Simulation summary

Q: What does MACE-MPA-0 (machine-learned potential) give for orthorhombic MoPdSi (#62) (remark: doubtful: it relaxed to a cell whose proportions differ from the given one's by over 8%)?
A: The formation energy is -0.47 eV/atom.

Q: What does SCAN+rVV10 give for rhombohedral AgMg₄Pd₂Rh (#166) (remark: doubtful: it includes the strain energy of another functional's geometry)?
A: The formation energy is -0.59 eV/atom.

Q: What does HSE06 hybrid DFT give for cubic CoGaNbRu (#216) (remark: doubtful: it includes the strain energy of another functional's geometry)?
A: The formation energy is -0.55 eV/atom.

Task: estimate the HSE06 hybrid DFT result for orthorhombic HgPb₂SSe₂ (#36).
Answer: formation energy -0.42 eV/atom

Q: What does RPA@PBEsol give for tetragonal CoCuTi (#107) (remark: doubtful: it includes the strain energy of another functional's geometry)?
A: The formation energy is -0.18 eV/atom.

Q: What does PET-MAD-S 1.6 (machine-learned potential) give for tetragonal C₆Si₅Sn (#115)?
A: The formation energy is -0.09 eV/atom.

Task: estimate the MACE-MPA-0 (machine-learned potential) result for monoclinic La₂NiOsRu₂ (#12).
Answer: formation energy -0.21 eV/atom

Q: What does HSE06 hybrid DFT give for Hf3ZrFe8 (R3m) (remark: doubtful: it includes the strain energy of another functional's geometry)?
A: The formation energy is -0.15 eV/atom.

Task: estimate the vdW-DF3-opt2 result for Ca2Ir4CdSi3 (P-4m2) (remark: doubtful: it includes the strain energy of another functional's geometry).
Answer: formation energy -0.68 eV/atom

Task: estimate the PET-MAD-S 1.6 (machine-learned potential) result for tetragonal At₆K₂Te (#87).
Answer: formation energy -0.93 eV/atom

Q: What does r2SCAN meta-GGA give for Cd3Be5Se4Te4 (R3m)?
A: The formation energy is -0.53 eV/atom.

Q: What does optPBE-vdW give for BaNi2Ga5 (Immm)?
A: The formation energy is -0.44 eV/atom.

Task: estimate the r2SCAN meta-GGA result for orthorhombic Co₃Ir₂Rh (#25).
Answer: formation energy 0.05 eV/atom

Q: What does r2SCAN meta-GGA give for Ti2Pd5Cu (I4/mmm)?
A: The formation energy is -0.53 eV/atom.

Q: What does MACE-MPA-0 (machine-learned potential) give for monoclinic Al₅CoIrTa (#3) (P2 order)?
A: The formation energy is -0.38 eV/atom.

Q: What does DFT-LDA give for rhombohedral CoInS₂ (#166)?
A: The formation energy is -0.63 eV/atom.

Q: What does RPA@PBEsol give for tetragonal AlFeGe (#129) (remark: doubtful: it includes the strain energy of another functional's geometry)?
A: The formation energy is -0.20 eV/atom.

Task: estimate the DFT (PBEsol) result for monoclinic copper germanium telluride (Cu₂GeTe₃) (#9).
Answer: formation energy -0.03 eV/atom
Experiment gives Cu2GeTe3 (phase not stated) a formation enthalpy of -92 kJ/mol (298 K, EMF).

Task: estimate the DFT (PBEsol) result for monoclinic CaHfO₅Si (#15).
Answer: formation energy -3.32 eV/atom

Q: What does MS-PBEl give for monoclinic CdCu₄S₆Sn (#10) (remark: doubtful: it includes the strain energy of another functional's geometry)?
A: The formation energy is -0.07 eV/atom.

Q: What does DFT-LDA give for Cr3Ir (Pm-3n) (remark: doubtful: it includes the strain energy of another functional's geometry)?
A: The formation energy is -0.06 eV/atom.

Task: estimate the r²SCAN+rVV10 result for monoclinic F₈InNa₂Ni (#10) (remark: doubtful: it includes the strain energy of another functional's geometry).
Answer: formation energy -2.63 eV/atom

Task: estimate the MACE-MPA-0 (machine-learned potential) result for rhombohedral AlAs₂B (#160).
Answer: formation energy -0.02 eV/atom

Q: What does optB88-vdW give for tetragonal SbSiTe₂Ti₂ (#115)?
A: The formation energy is -0.44 eV/atom.

Task: estimate the DFT-LDA result for Sc5Co4Ge (P4/mmm) (remark: doubtful).
Answer: formation energy -0.48 eV/atom

Task: estimate the PET-MAD-S 1.6 (machine-learned potential) result for orthorhombic AuSbZr (#62).
Answer: formation energy -0.47 eV/atom

Task: estimate the DFT-LDA result for hexagonal ordered Ga₀.₅Al₀.₅P (#186) (remark: doubtful: it includes the strain energy of another functional's geometry).
Answer: formation energy -0.24 eV/atom

Q: What does r2SCAN meta-GGA give for tetragonal Fe₇Si (#139) (remark: doubtful)?
A: The formation energy is -0.12 eV/atom.

Q: What does DFT (PBEsol) give for tetragonal AgCuFePt (#119)?
A: The formation energy is 0.06 eV/atom.

Q: What does PET-OMat-S (machine-learned potential) give for hexagonal Co₃Ir₃W₂ (#187)?
A: The formation energy is -0.23 eV/atom.

Task: estimate the r2SCAN meta-GGA result for monoclinic Hf₂Ni₂Si₆TiW (#8).
Answer: formation energy -0.43 eV/atom

Q: What does vdW-DF-cx give for hexagonal GeNTi₂ (#194) (remark: doubtful: it includes the strain energy of another functional's geometry)?
A: The formation energy is -1.37 eV/atom.